Simulation summary

formula & space group & functional & bulk modulus [GPa] \\
\hline
Cu$_3$ScIn$_2$O$_6$ & C2/m, no. 12 & r2SCAN meta-GGA & 142 \\